DFT results

crystal  symmetry  theory  DOS within ~0.2 eV of E_F [states/eV per atom]
V5Pd  Cmmm  r²SCAN+SOC  0.857